Calculated properties

PBEsol on rescaled r2SCAN geometries run on Al3Sc (scandium trialuminide) (Pm-3m), freestanding 3.06-nm-thick (100)-oriented thin film, 15 atomic layers, both faces Al-terminated (remark: not checked against measurements) finished: excess energy with respect to bulk at 0 K with metallic aluminum as the reference for surplus atoms = 0.091 eV per atom, surface energy per nominal area at 0 K (excess atoms referenced to Al metal) = 1.32 J m-2
PBEsol on rescaled r2SCAN geometries run on IrAl (Pm-3m), free-standing 0.98 nm diameter [110] nanowire, 24 atoms per repeat, as Al12Ir12 (remark: not checked against measurements) finished: excess energy with respect to bulk at 0 K = 0.954 eV per atom, excess energy normalized by the nominal surface area at 0 K = 2.81 J m-2
PBEsol on rescaled r2SCAN geometries run on MoSi2 (moly disilicide) (I4/mmm), free-standing wire, 1.26 nm across and running along [100],, 30 atoms per repeat, as Mo10Si20 (remark: not checked against measurements) finished: excess energy with respect to bulk at 0 K = 0.697 eV per atom, excess energy normalized by the nominal surface area at 0 K = 2.65 J m-2
PBEsol run on Co (cobalt metal) (Fm-3m), freestanding 0.2-nm-thick (111)-oriented thin film, 1 atomic layer (remark: not checked against measurements) finished: excess energy with respect to bulk at 0 K = 1.727 eV per atom, excess energy normalized by the nominal surface area at 0 K = 2.67 J m-2
r2SCAN run on CoSi (cobalt monosilicide) (P2_13), freestanding 0.51-nm-thick (111)-oriented thin film, 8 atomic layers, unlike faces with the top one Co-terminated and cut 0.71 Å above the next Si layer (remark: not checked against measurements; magnetic here, unlike the bulk, perhaps spuriously) finished: excess energy with respect to bulk at 0 K = 0.584 eV per atom, excess energy normalized by the nominal surface area at 0 K = 2.25 J m-2
RPBE on rescaled r2SCAN geometries run on TiAl (titanium monoaluminide) (P4/mmm), free-standing wire, 0.85 nm across and running along [100],, indices of the four-atom cell, 14 atoms per repeat, as Al7Ti7 (remark: not checked against measurements) finished: excess energy with respect to bulk at 0 K = 0.953 eV per atom, excess energy normalized by the nominal surface area at 0 K = 1.97 J m-2
r2SCAN run on Ta (elemental tantalum) (Im-3m), free-standing wire, 0.63 nm across and running along [110],, 8 atoms per repeat (remark: not checked against measurements; magnetic here, unlike the bulk, perhaps spuriously) finished: excess energy with respect to bulk at 0 K = 2.068 eV per atom, excess energy normalized by the nominal surface area at 0 K = 2.87 J m-2
r2SCAN run on Ru (elemental ruthenium) (P6_3/mmc), free-standing wire, 0.94 nm across and running along [10-10],, 24 atoms per repeat (remark: not checked against measurements; magnetic here, unlike the bulk, perhaps spuriously) finished: excess energy with respect to bulk at 0 K = 1.223 eV per atom, excess energy normalized by the nominal surface area at 0 K = 3.40 J m-2
PBEsol on rescaled r2SCAN geometries run on Pd2Si (dipalladium silicide) (P-62m), freestanding 0.32-nm-thick (11-20)-oriented thin film, 5 atomic layers, unlike faces with the top one Pd-terminated and cut 0.44 Å above the next Pd layer (remark: not checked against measurements) finished: excess energy with respect to bulk at 0 K = 0.935 eV per atom, excess energy normalized by the nominal surface area at 0 K = 1.74 J m-2
RPBE on rescaled r2SCAN geometries run on TaN (tantalum(III) nitride) (P-6m2), freestanding 0.44-nm-thick (11-20)-oriented thin film, 3 atomic layers (remark: not checked against measurements) finished: excess energy with respect to bulk at 0 K = 0.884 eV per atom, excess energy normalized by the nominal surface area at 0 K = 2.84 J m-2
RPBE on rescaled r2SCAN geometries run on ZrN (zirconium(III) nitride) (Fm-3m), free-standing wire, 0.63 nm across and running along [100],, 12 atoms per repeat, as Zr6N6 (remark: not checked against measurements) finished: excess energy with respect to bulk at 0 K = 0.749 eV per atom, excess energy normalized by the nominal surface area at 0 K = 1.56 J m-2
r2SCAN on rescaled PBEsol geometries run on Pt (platinum) (Fm-3m), freestanding 4.98-nm-thick (111)-oriented thin film, 22 atomic layers (remark: not checked against measurements) finished: excess energy with respect to bulk at 0 K = 0.064 eV per atom, excess energy normalized by the nominal surface area at 0 K = 1.66 J m-2